Computed values

r²SCAN run on ordered Sr0.5Ca0.5GaAl (P-3m1, trigonal) finished: NN Ga–Al separation = 2.53 Å, NN Ca–Ga separation = 3.31 Å, NN Sr–Al separation = 3.48 Å
r²SCAN run on YAuSi (P-6m2, hexagonal) finished: NN Au–Si separation = 2.44 Å, NN Y–Au separation = 3.17 Å
r2SCAN+rVV10 run on Ba2ZnSb2 (Cmc21) finished: NN Zn–Sb separation = 2.79 Å, NN Ba–Sb separation = 3.36 Å
r²SCAN run on Sc2Cu2Ga (P4/mbm, tetragonal) finished: nearest-neighbour spacing d(Cu–Cu) = 2.46 Å, NN Sc–Cu separation = 2.64 Å, NN Cu–Ga separation = 2.74 Å
r²SCAN run on KEuP4O12 (P2_1, monoclinic) finished: NN P–O separation = 1.48 Å, NN Eu–O separation = 2.34 Å, NN K–O separation = 2.77 Å
r²SCAN run on Sr3Au2In9 (Immm) finished: NN Au–In separation = 2.87 Å, nearest-neighbour spacing d(In–In) = 2.93 Å, NN Sr–Au separation = 3.40 Å, NN Sr–In separation = 3.48 Å
r²SCAN run on La2CoIr3As4 (P-4m2, tetragonal) finished: NN Ir–As separation = 2.46 Å, NN Co–As separation = 2.51 Å, NN La–As separation = 3.25 Å
r2SCAN+U run on Bi2Cu(SeO3)4 (P21/c) finished: NN Se–O separation = 1.69 Å, NN Cu–O separation = 1.92 Å, NN Bi–O separation = 2.27 Å
r²SCAN run on BaC8 (P6/mmm, hexagonal) finished: nearest-neighbour spacing d(C–C) = 1.43 Å, NN Ba–C separation = 3.00 Å
r²SCAN run on Ce2GeNbN5 (Cmc2_1, orthorhombic) finished: NN Ge–N separation = 1.86 Å, NN Nb–N separation = 1.96 Å, NN Ce–N separation = 2.39 Å
r2SCAN+rVV10 run on C5H10N2O2 (P2_1/c, monoclinic) finished: NN H–N separation = 1.02 Å, NN C–H separation = 1.09 Å, NN C–O separation = 1.24 Å
r2SCAN+U run on CrTi(PO4)3 (P1, triclinic) finished: NN P–O separation = 1.51 Å, NN Cr–O separation = 1.78 Å, NN Ti–O separation = 1.90 Å